| formula | symmetry | case | method | remark | result |
|---|---|---|---|---|---|
| orthorhombic germanium(II) selenide | - | Ni at an interstitial site (Ni_i) | HSE06 | a lower state may be missing; this method missed its lab check on levels | zero phonon line (hole capture at charge 0) 0.77 eV; relaxation energy (hole capture at charge 0) 0.37 eV; mean phonon energy (hole capture at charge 0) 18 meV; lower bound on the Huang Rhys factor (hole capture at charge 0) 19.9; classical barrier to nonradiative capture (hole capture at charge 0) 0.11 eV; emission peak if radiative (hole capture at charge 0) 0.41 eV |
| ferroelectric LiTaO3 | R3c | Ti on Li's site | r²SCAN with HSE06 band edges | this method missed its lab check on levels | zero phonon line (hole capture at charge +2) 3.89 eV; relaxation energy (hole capture at charge +2) 1.02 eV; mean phonon energy (hole capture at charge +2) 75 meV; lower bound on the Huang Rhys factor (hole capture at charge +2) 13.7; classical barrier to nonradiative capture (hole capture at charge +2) 2.02 eV; emission width at 300 K (hole capture at charge +2) 0.69 eV |
| tetragonal lead(II) titanate | P4mm | Zr dopant on a Pb site (ZrPb) | HSE06 | - | zero phonon line (hole capture at charge +1) 2.71 eV; relaxation energy (hole capture at charge +1) 0.88 eV; mean phonon energy (hole capture at charge +1) 81 meV; lower bound on the Huang Rhys factor (hole capture at charge +1) 10.9; classical barrier to nonradiative capture (hole capture at charge +1) 0.95 eV; emission peak if radiative (hole capture at charge +1) 1.83 eV |
| bixbyite diindium trioxide | - | Ba dopant on an In site (BaIn), at the 8a Wyckoff position with 6 O nearest neighbours, average distance 2.18 Å | DD-RSH-CAM | a lower state may be missing; a charge may not be stable; this method missed its lab check on levels | zero phonon line (electron capture at charge 0) 1.92 eV; relaxation energy (electron capture at charge 0) 1.35 eV; mean phonon energy (electron capture at charge 0) 44 meV; lower bound on the Huang Rhys factor (electron capture at charge 0) 30.6; classical barrier to nonradiative capture (electron capture at charge 0) 0.06 eV |